Computed values

With DFT-PBEsol, we obtain for a neutral In vacancy in In2AsP [P-4m2] (32-atom cell) a mean outward relaxation of the nearest neighbours around the defect of -0.355 Å and a maximum displacement of a host atom from its unrelaxed position of 0.469 Å. Calculations on a neutral vacancy in Ce [Fm-3m] (27 atoms per supercell) with DFT-PBEsol yield a mean outward relaxation of the nearest neighbours around the defect of -0.093 Å and a maximum displacement of a host atom from its unrelaxed position of 0.093 Å. Calculations on a neutral O monovacancy (site 3 of 3) in Ga<sub>2</sub>O<sub>3</sub> [P-1] (30 atoms per supercell) with DFT-PBE yield a mean outward relaxation of the nearest neighbours around the defect of -0.079 Å and a maximum displacement of a host atom from its unrelaxed position of 0.386 Å. With DFT (r2SCAN), we obtain for neutral antisite C on the N sublattice (site 3 of 3) in C<sub>3</sub>Hf<sub>8</sub>N<sub>5</sub> [P-1] (32 atoms per supercell) a mean outward relaxation of the nearest neighbours around the defect of -0.006 Å and a maximum displacement of a host atom from its unrelaxed position of 0.035 Å. Calculations on a neutral Te monovacancy (site 1 of 2) in Cd<sub>6</sub>S<sub>3</sub>SeTe<sub>2</sub> [P3m1] (36 atoms per supercell) with DFT (LDA) yield a mean outward relaxation of the nearest neighbours around the defect of -0.431 Å and a maximum displacement of a host atom from its unrelaxed position of 0.715 Å. With DFT (r2SCAN), we obtain for neutral antisite Hg on the Se sublattice (next to 4 Hg) in Cd<sub>3</sub>Hg<sub>2</sub>S<sub>3</sub>Se<sub>2</sub> [R3m] (40 atoms per supercell) a mean outward relaxation of the nearest neighbours around the defect of 0.138 Å and a maximum displacement of a host atom from its unrelaxed position of 0.557 Å. Calculations on neutral antisite Te on the In sublattice in chalcopyrite InLiTe<sub>2</sub> [I-42d] (32 atoms per supercell) with DFT-PBEsol yield a mean outward relaxation of the nearest neighbours around the defect of 0.266 Å and a maximum displacement of a host atom from its unrelaxed position of 0.359 Å. With DFT (r2SCAN), we obtain for neutral antisite Nb on the Hf sublattice in Al<sub>2</sub>C<sub>2</sub>HfNb<sub>3</sub> [P3m1] (32 atoms per supercell) a mean outward relaxation of the nearest neighbours around the defect of -0.016 Å and a maximum displacement of a host atom from its unrelaxed position of 0.059 Å. With DFT-PBE, we obtain for a neutral Sc monovacancy (site 2 of 3) in N<sub>4</sub>PSc<sub>5</sub> [R-3m] (30 atoms per supercell) a mean outward relaxation of the nearest neighbours around the defect of 0.164 Å and a maximum displacement of a host atom from its unrelaxed position of 0.192 Å. Calculations on a neutral Te monovacancy (next to 3 Ta) in ordered Ta<sub>0.5</sub>Nb<sub>0.5</sub>Te<sub>2</sub> [P-6m2] (24 atoms per supercell) with PBE+D3(BJ) yield a mean outward relaxation of the nearest neighbours around the defect of -0.224 Å and a maximum displacement of a host atom from its unrelaxed position of 0.269 Å. Calculations on a neutral H monovacancy in ordered Sr<sub>0.5</sub>Ba<sub>0.5</sub>H<sub>2</sub> [P4/mmm] (24 atoms per supercell) with DFT-PBE yield a mean outward relaxation of the nearest neighbours around the defect of -0.062 Å and a maximum displacement of a host atom from its unrelaxed position of 0.327 Å. With DFT (r2SCAN), we obtain for a neutral Bi monovacancy in tetragonal scheelite BiO<sub>4</sub>V [I4<sub>1</sub>/a] (24 atoms per supercell) a mean outward relaxation of the nearest neighbours around the defect of 0.234 Å and a maximum displacement of a host atom from its unrelaxed position of 0.657 Å. Calculations on a neutral Ge vacancy (site 3 of 4) in SnSi3Ge4 [R3m] (32-atom cell) with DFT-PBE yield a mean outward relaxation of the nearest neighbours around the defect of -0.556 Å and a maximum displacement of a host atom from its unrelaxed position of 2.280 Å. Calculations on a neutral Si monovacancy in tetragonal Si<sub>2</sub>W [I4/mmm] (27 atoms per supercell) with DFT-PBE yield a mean outward relaxation of the nearest neighbours around the defect of -0.012 Å and a maximum displacement of a host atom from its unrelaxed position of 0.135 Å. With DFT (r2SCAN), we obtain for a neutral Ga monovacancy (site 4 of 4) in ordered Na<sub>0.5</sub>Li<sub>0.5</sub>Ga<sub>4</sub> [C2/m] (30 atoms per supercell) a mean outward relaxation of the nearest neighbours around the defect of -0.104 Å and a maximum displacement of a host atom from its unrelaxed position of 0.205 Å. With DFT-PBEsol, we obtain for neutral antisite Si on the Ge sublattice in CGe<sub>2</sub>Si<sub>3</sub> [I-4m2] (30 atoms per supercell) a mean outward relaxation of the nearest neighbours around the defect of -0.077 Å and a maximum displacement of a host atom from its unrelaxed position of 0.084 Å. Calculations on a neutral Br vacancy in PbSbO2Br [I4mm] (25-atom cell) with DFT-PBE yield a mean outward relaxation of the nearest neighbours around the defect of 0.025 Å and a maximum displacement of a host atom from its unrelaxed position of 0.104 Å. Calculations on a neutral N monovacancy (site 2 of 2) in β-Ge<sub>3</sub>N<sub>4</sub> [P6<sub>3</sub>/m] (28 atoms per supercell) with DFT-PBE yield a mean outward relaxation of the nearest neighbours around the defect of -0.101 Å and a maximum displacement of a host atom from its unrelaxed position of 0.103 Å. Calculations on a neutral Na vacancy in CsNaH2O2 [Pm] (48-atom cell) with DFT-PBE yield a mean outward relaxation of the nearest neighbours around the defect of 1.233 Å and a maximum displacement of a host atom from its unrelaxed position of 1.926 Å. With DFT-PBE, we obtain for neutral antisite Sb on the In sublattice (site 2 of 3) in Al<sub>2</sub>As<sub>2</sub>In<sub>3</sub>Sb<sub>3</sub> [Imm2] (30 atoms per supercell) a mean outward relaxation of the nearest neighbours around the defect of 0.114 Å and a maximum displacement of a host atom from its unrelaxed position of 0.162 Å. With DFT (r2SCAN), we obtain for a neutral Bi monovacancy in BiCo [P6<sub>3</sub>/mmc] (32 atoms per supercell) a mean outward relaxation of the nearest neighbours around the defect of 0.049 Å and a maximum displacement of a host atom from its unrelaxed position of 0.098 Å. With DFT-PBEsol, we obtain for a neutral O monovacancy (next to 2 Hf and 1 Zr) in Hf<sub>2</sub>O<sub>8</sub>SnZr [Pmmm] (24 atoms per supercell) a mean outward relaxation of the nearest neighbours around the defect of -0.002 Å and a maximum displacement of a host atom from its unrelaxed position of 0.087 Å. With DFT (r2SCAN), we obtain for a neutral Ga monovacancy in CsGaS<sub>2</sub>-mC16 [C2/c] (32 atoms per supercell) a mean outward relaxation of the nearest neighbours around the defect of -0.079 Å and a maximum displacement of a host atom from its unrelaxed position of 1.042 Å. With DFT (r2SCAN), we obtain for a neutral C monovacancy (site 2 of 2) in Al<sub>2</sub>C<sub>3</sub>Zr<sub>5</sub> [C2/m] (30 atoms per supercell) a mean outward relaxation of the nearest neighbours around the defect of 0.068 Å and a maximum displacement of a host atom from its unrelaxed position of 0.074 Å. With DFT-PBEsol, we obtain for a neutral N vacancy (site 3 of 3) in Sc4InN5 [R-3m] (30-atom cell) a mean outward relaxation of the nearest neighbours around the defect of 0.094 Å and a maximum displacement of a host atom from its unrelaxed position of 0.096 Å. With DFT-PBE, we obtain for a neutral P monovacancy in CuFPSn [P4/mmm] (32 atoms per supercell) a mean outward relaxation of the nearest neighbours around the defect of 0.150 Å and a maximum displacement of a host atom from its unrelaxed position of 1.189 Å. With DFT-PBEsol, we obtain for a neutral Ti-on-Pt antisite (next to 3 Ge, 1 Si and 4 Ti) in Ti2Pt2GeSi [R3m] (24-atom cell) a mean outward relaxation of the nearest neighbours around the defect of 0.003 Å and a maximum displacement of a host atom from its unrelaxed position of 0.038 Å. Calculations on neutral antisite Sb on the As sublattice in AsGaInSb [Pmm2] (32 atoms per supercell) with DFT-PBEsol yield a mean outward relaxation of the nearest neighbours around the defect of 0.141 Å and a maximum displacement of a host atom from its unrelaxed position of 0.144 Å. With DFT (r2SCAN), we obtain for a neutral Si-on-Ge antisite in GeSiN2O [P1] (30-atom cell) a mean outward relaxation of the nearest neighbours around the defect of -0.100 Å and a maximum displacement of a host atom from its unrelaxed position of 0.182 Å. Calculations on neutral antisite In on the Sc sublattice in InPtSc [P31m] (27 atoms per supercell) with DFT-PBEsol yield a mean outward relaxation of the nearest neighbours around the defect of 0.001 Å and a maximum displacement of a host atom from its unrelaxed position of 0.066 Å. Calculations on neutral antisite Sb on the Al sublattice (site 1 of 3) in Al<sub>3</sub>P<sub>2</sub>Sb [Cc] (36 atoms per supercell) with DFT (r2SCAN) yield a mean outward relaxation of the nearest neighbours around the defect of 0.221 Å and a maximum displacement of a host atom from its unrelaxed position of 0.409 Å. With DFT-PBEsol, we obtain for a neutral Co vacancy in CoNiSi4 [Pmmn] (24-atom cell) a mean outward relaxation of the nearest neighbours around the defect of -0.085 Å and a maximum displacement of a host atom from its unrelaxed position of 0.141 Å.